First-principles data

FeRuBi2O6 (space group R3) was studied in DFT-PBEsol, where its lattice constant a equals 5.618 Å, its lattice constant c equals 13.29 Å, its density equals 9.200 g/cm³ and its mean distance to the nearest neighbour equals 2.069 Å.
Ni2GeSi (space group P2_1/m) (biaxially strained by +0.8% in the (100) plane) was studied in RPBE, where its volume equals 13.4 Å³/atom.
Ta2LiAgO6 (space group Cmmm) was studied in SCAN, where its hole mass (harmonic mean over directions) equals 0.977 m_e.
GeSi7 (space group R3m) (biaxially strained by -0.8% in the (0001) plane) was studied in AM05, where its theoretical smallest direct gap equals 1.395 eV.